## Ag1 Mg1 Sb1 [F-43m]
r2SCAN+rVV10 results
K_0: 69 GPa

## FeSiO3 [Pbca]
r2SCAN+U results
K_0: 93 GPa
lab value: bulk modulus 100 GPa (orthoferrosilite)

## orthorhombic CaPbO3
r2SCAN+rVV10 results
K_0: 134 GPa

## Te2 Tm1 [P4/nmm]
DFT (PBEsol) results
K_0: 67 GPa